{"formula": "PtSr2NSb", "sg": "P4/mmm, tetragonal", "case": "Ca_Sr, 1 in 12", "xc": "LDA", "remark": "doubtful: it includes the strain energy of another functional's geometry", "substitution energy [eV]": 0.1}
{"formula": "Cr-Pt-Cu compound Cr2Pt9Cu", "sg": "P4/mmm, tetragonal", "case": "Mo_Cr, 1 in 8", "xc": "MACE-MPA-0 (machine-learned potential)", "substitution energy [eV]": -0.2}
{"formula": "barium iron tungsten oxide Ba2FeWO6", "sg": "Fm-3m, cubic", "case": "Bi_Fe, 1 in 4", "xc": "r²SCAN", "remark": "doubtful: the run may have ended in a false, metastable or unconverged electronic or spin state", "substitution energy [eV]": 3.3}
{"formula": "Pt-Au compound Pt8Au", "sg": "I4/mmm, tetragonal", "case": "Pd_Pt (next to 1 Au and 11 Pt), 1 in 24", "xc": "LDA", "remark": "doubtful: it includes the strain energy of another functional's geometry", "substitution energy [eV]": -0.1}
{"formula": "Chevrel-phase Mo3Se4", "case": "I_Se (3-fold site), 1 in 16", "xc": "HSE", "substitution energy [eV]": 0.0}
{"formula": "double perovskite NbCoSr2O6", "sg": "Fm-3m, cubic", "case": "Zn_Co, 1 in 4", "xc": "GGA-PBEsol", "remark": "doubtful", "substitution energy [eV]": 0.6}
{"formula": "Ru-Au-Al compound Ru3AuAl4", "sg": "Pmmm, orthorhombic", "case": "Ge_Al (next to 6 Al and 8 Ru), 1 in 16", "xc": "r²SCAN-L", "remark": "doubtful: it includes the strain energy of another functional's geometry", "substitution energy [eV]": 1.2}
{"formula": "cubic perovskite NbBaO3", "case": "Ge_Nb, 1 in 8", "xc": "MACE-MPA-0 (machine-learned potential)", "substitution energy [eV]": 3.1}
{"formula": "Co-Ni-Cu-Al compound Co2NiCuAl4", "sg": "Pmm2, orthorhombic", "case": "Ru_Co (site 1 of 2), 1 in 8", "xc": "SevenNet-l3i5 (machine-learned potential)", "substitution energy [eV]": -0.3}
{"formula": "SiSn", "sg": "I-4", "case": "As substituting for Si (next to 4 Si), 1 in 15", "xc": "r²SCAN+rVV10", "remark": "doubtful: it includes the strain energy of another functional's geometry", "substitution energy [eV]": 0.8}
{"formula": "Sn3ZrS6Se2", "sg": "P3m1, trigonal", "case": "As_Se (next to 3 Zr), 1 in 6", "xc": "LDA", "remark": "doubtful: it includes the strain energy of another functional's geometry", "substitution energy [eV]": 2.1}
{"formula": "Ga4Al2AsSb5", "sg": "P1", "case": "In substituting for Ga (next to 4 Sb), 1 in 12", "xc": "HSE", "remark": "doubtful: it includes the strain energy of another functional's geometry", "substitution energy [eV]": 0.2}
{"formula": "magnesium yttrium copper germanide Mg2YCu2Ge2", "sg": "R-3m, rhombohedral", "case": "Sn_Ge, 1 in 8", "xc": "PET-OMAD-S (machine-learned potential)", "substitution energy [eV]": 0.5}
{"formula": "lanthanum platinum gallium silicide La2Pt4Ga3Si", "sg": "C222, orthorhombic", "case": "Ge_Ga (5-fold site), 1 in 9", "xc": "PET-OMat-S (machine-learned potential)", "substitution energy [eV]": 0.0}
{"formula": "NiAs-type aluminum phosphide", "sg": "P63/mmc, hexagonal", "case": "B_Al, 1 in 18", "xc": "HSE", "remark": "doubtful: it includes the strain energy of another functional's geometry", "substitution energy [eV]": 2.4}
{"formula": "Sn3Pb4Se2Te5", "sg": "Cm, monoclinic", "case": "Sb_Pb (site 4 of 4), 1 in 12", "xc": "r²SCAN+rVV10", "substitution energy [eV]": 1.6}
{"formula": "MgAu6Ag", "sg": "P-6m2", "case": "Li substituting for Au (site 2 of 2), 1 in 18", "xc": "r²SCAN", "substitution energy [eV]": -0.9}
{"formula": "full-Heusler GaCo2Fe", "case": "Mn_Fe, 1 in 8", "xc": "r²SCAN", "substitution energy [eV]": 0.0}
{"formula": "GaTi2C MAX phase", "case": "Ta_Ti, 1 in 16", "xc": "HSE", "remark": "doubtful: it includes the strain energy of another functional's geometry", "substitution energy [eV]": 0.2}
{"formula": "AlTi2C MAX phase", "case": "N_C, 1 in 8", "xc": "HSE", "substitution energy [eV]": -1.9}
{"formula": "Ga2In2As3Sb", "sg": "Pmm2, orthorhombic", "case": "Ge_Ga (next to 4 As), 1 in 8", "xc": "PET-MAD-S 1.6 (machine-learned potential)", "substitution energy [eV]": 1.1}
{"formula": "Au-Cu compound Au2Cu3", "sg": "P4/m, tetragonal", "case": "Ag_Au, 1 in 12", "xc": "r²SCAN+rVV10", "remark": "doubtful: it includes the strain energy of another functional's geometry", "substitution energy [eV]": 0.3}
{"formula": "CdMgSi2P4", "sg": "I-4, tetragonal", "case": "Zn_Cd, 1 in 4", "xc": "PET-OMat-S (machine-learned potential)", "substitution energy [eV]": -0.2}
{"formula": "K3PdH5", "sg": "P4/mbm", "case": "Sr substituting for K (10-fold site), 1 in 12", "xc": "r²SCAN+D3(BJ)-ATM", "substitution energy [eV]": 0.2}